{"formula": "SrIrIn₂", "sg": "Cmcm, #63", "case": "r2SCAN-relaxed structure, a < c < b", "xc": "DFT-r2SCAN", "a-axis ρ₀λ figure of merit in the constant-mean-free-path approximation [×10⁻¹⁶ Ω m²]": 13.2, "product of bulk resistivity and electron mean free path for current along b, with constant mean free path [×10⁻¹⁶ Ω m²]": 34.8, "product of bulk resistivity and electron mean free path for current along c, with constant mean free path [×10⁻¹⁶ Ω m²]": 14.6, "ρλ product (constant mean free path, from the direction-averaged conductivity) [×10⁻¹⁶ Ω m²]": 17.4}
{"formula": "filled skutterudite LaFe₄P₁₂", "case": "DFT-r2SCAN optimised crystal structure", "xc": "DFT-r2SCAN", "ρ₀λ product (constant mean free path approximation) [×10⁻¹⁶ Ω m²]": 36.2}
{"formula": "NiRhP", "sg": "P4/nmm", "case": "r2SCAN structure", "xc": "DFT-PBEsol", "a-axis ρ₀λ figure of merit in the constant-mean-free-path approximation [×10⁻¹⁶ Ω m²]": 28.1, "product of bulk resistivity and electron mean free path for current along c, with constant mean free path [×10⁻¹⁶ Ω m²]": 35.3, "ρλ product (constant mean free path, from the direction-averaged conductivity) [×10⁻¹⁶ Ω m²]": 30.2}
{"formula": "TaGe2", "sg": "P6222", "case": "r2SCAN structure", "xc": "r2SCAN + SOC", "a-axis ρ₀λ figure of merit in the constant-mean-free-path approximation [×10⁻¹⁶ Ω m²]": 16.7, "product of bulk resistivity and electron mean free path for current along c, with constant mean free path [×10⁻¹⁶ Ω m²]": 21.6, "ρλ product (constant mean free path, from the direction-averaged conductivity) [×10⁻¹⁶ Ω m²]": 18.0}
{"formula": "TiIrGe", "sg": "Pnma, #62", "case": "r2SCAN cell and atomic positions, with c > a > b", "xc": "DFT-r2SCAN", "a-axis ρ₀λ figure of merit in the constant-mean-free-path approximation [×10⁻¹⁶ Ω m²]": 22.6, "product of bulk resistivity and electron mean free path for current along b, with constant mean free path [×10⁻¹⁶ Ω m²]": 18.8, "product of bulk resistivity and electron mean free path for current along c, with constant mean free path [×10⁻¹⁶ Ω m²]": 12.6, "ρλ product (constant mean free path, from the direction-averaged conductivity) [×10⁻¹⁶ Ω m²]": 17.0}
{"formula": "Li3Tl", "sg": "Fm-3m", "case": "r2SCAN structure", "xc": "DFT-PBEsol", "ρ₀λ product (constant mean free path approximation) [×10⁻¹⁶ Ω m²]": 10.3}
{"formula": "YWC₂", "sg": "Pnma, #62", "case": "r2SCAN cell and atomic positions, with c > a > b", "xc": "LAK", "a-axis ρ₀λ figure of merit in the constant-mean-free-path approximation [×10⁻¹⁶ Ω m²]": 35.6, "product of bulk resistivity and electron mean free path for current along b, with constant mean free path [×10⁻¹⁶ Ω m²]": 17.1, "product of bulk resistivity and electron mean free path for current along c, with constant mean free path [×10⁻¹⁶ Ω m²]": 20.0, "ρλ product (constant mean free path, from the direction-averaged conductivity) [×10⁻¹⁶ Ω m²]": 22.0}
{"formula": "CdMo6Se8", "sg": "R-3", "case": "r2SCAN structure", "xc": "DFT-HSE06", "a-axis ρ₀λ figure of merit in the constant-mean-free-path approximation [×10⁻¹⁶ Ω m²]": 58.9, "product of bulk resistivity and electron mean free path for current along c, with constant mean free path [×10⁻¹⁶ Ω m²]": 56.3, "ρλ product (constant mean free path, from the direction-averaged conductivity) [×10⁻¹⁶ Ω m²]": 58.0}
{"formula": "PbTaSe₂", "sg": "P6̄m2, #187", "case": "DFT-r2SCAN optimised crystal structure", "xc": "DFT-r2SCAN", "remark": "the lattice has imaginary phonons at 295 K in one or more functionals", "a-axis ρ₀λ figure of merit in the constant-mean-free-path approximation [×10⁻¹⁶ Ω m²]": 14.8, "product of bulk resistivity and electron mean free path for current along c, with constant mean free path [×10⁻¹⁶ Ω m²]": 52.1, "ρλ product (constant mean free path, from the direction-averaged conductivity) [×10⁻¹⁶ Ω m²]": 19.5}
{"formula": "anyuiite (AuPb₂)", "case": "DFT-r2SCAN optimised crystal structure", "xc": "DFT-r2SCAN", "a-axis ρ₀λ figure of merit in the constant-mean-free-path approximation [×10⁻¹⁶ Ω m²]": 14.2, "product of bulk resistivity and electron mean free path for current along c, with constant mean free path [×10⁻¹⁶ Ω m²]": 17.0, "ρλ product (constant mean free path, from the direction-averaged conductivity) [×10⁻¹⁶ Ω m²]": 15.0}
{"formula": "antifluorite Rh₂P", "case": "DFT-r2SCAN optimised crystal structure", "xc": "DFT-PBEsol", "ρ₀λ product (constant mean free path approximation) [×10⁻¹⁶ Ω m²]": 9.60}
{"formula": "BaIr₂B₂", "sg": "I4/mmm, #139", "case": "DFT-r2SCAN optimised crystal structure", "xc": "DFT-PBEsol", "a-axis ρ₀λ figure of merit in the constant-mean-free-path approximation [×10⁻¹⁶ Ω m²]": 22.6, "product of bulk resistivity and electron mean free path for current along c, with constant mean free path [×10⁻¹⁶ Ω m²]": 39.1, "ρλ product (constant mean free path, from the direction-averaged conductivity) [×10⁻¹⁶ Ω m²]": 26.3}
{"formula": "Y₅Al₃C₄", "sg": "P4/mbm, #127", "case": "DFT-r2SCAN optimised crystal structure", "xc": "LAK", "a-axis ρ₀λ figure of merit in the constant-mean-free-path approximation [×10⁻¹⁶ Ω m²]": 38.1, "product of bulk resistivity and electron mean free path for current along c, with constant mean free path [×10⁻¹⁶ Ω m²]": 26.1, "ρλ product (constant mean free path, from the direction-averaged conductivity) [×10⁻¹⁶ Ω m²]": 33.1}
{"formula": "NiPdAs", "sg": "P-62m", "case": "r2SCAN structure", "xc": "DFT-HSE06", "a-axis ρ₀λ figure of merit in the constant-mean-free-path approximation [×10⁻¹⁶ Ω m²]": 15.5, "product of bulk resistivity and electron mean free path for current along c, with constant mean free path [×10⁻¹⁶ Ω m²]": 12.3, "ρλ product (constant mean free path, from the direction-averaged conductivity) [×10⁻¹⁶ Ω m²]": 14.2}
{"formula": "LuRu3B2", "sg": "P6/mmm", "case": "r2SCAN structure", "xc": "LAK", "a-axis ρ₀λ figure of merit in the constant-mean-free-path approximation [×10⁻¹⁶ Ω m²]": 13.5, "product of bulk resistivity and electron mean free path for current along c, with constant mean free path [×10⁻¹⁶ Ω m²]": 8.35, "ρλ product (constant mean free path, from the direction-averaged conductivity) [×10⁻¹⁶ Ω m²]": 11.2}
{"formula": "CaRh₆As₄", "sg": "P6̄m2, #187", "case": "DFT-r2SCAN optimised crystal structure", "xc": "DFT-r2SCAN", "a-axis ρ₀λ figure of merit in the constant-mean-free-path approximation [×10⁻¹⁶ Ω m²]": 18.9, "product of bulk resistivity and electron mean free path for current along c, with constant mean free path [×10⁻¹⁶ Ω m²]": 19.0, "ρλ product (constant mean free path, from the direction-averaged conductivity) [×10⁻¹⁶ Ω m²]": 18.9}